Simulation summary

At the r²SCAN+rVV10 level, KScP₂Se₇ (C2) shows a ⟨V_Bader⟩(K) of 23.1 Å3, a ⟨V_Bader⟩(Sc) of 10.9 Å3, a ⟨V_Bader⟩(P) of 14.9 Å3 and a ⟨V_Bader⟩(Se) of 34.7 Å3. According to r2SCAN, CaPd₄Zn₂ (Fmmm) has a calculated bandgap energy of 0.0 eV. According to r2SCAN, Cs2RbCdF6 (Fm-3m) has an EFG tensor eigenvalue Vzz for Cs of 0.00 ×10²¹ V/m², an EFG tensor eigenvalue Vzz for Rb of 0.00 ×10²¹ V/m², an EFG tensor eigenvalue Vzz for Cd of 0.00 ×10²¹ V/m², an EFG tensor eigenvalue Vzz for F of 11.1 ×10²¹ V/m² and a quadrupole asymmetry parameter for fluorine of 0.00. At the r2SCAN level, ordered Hf₀.₃₇₅Zr₀.₆₂₅N (R3̄m) shows a resistivity × MFP, worst axis of 8.96 ×10⁻¹⁶ Ω m².